monoclinic ZrO2 (space group P21/c), Al on Zr's site, charge 0, spin 1/2, about C1 symmetry, nucleus: Zr with 7 O at 2.05 to 2.32 Å, 2.32 Å from the atom with the most spin by HSE06 (remark: a lower, rearranged state exists; the isotropic part is numerically unsure by about 3 MHz; the isotropic part lacks core polarization) → ⁹¹Zr isotropic hyperfine coupling constant 8.63 MHz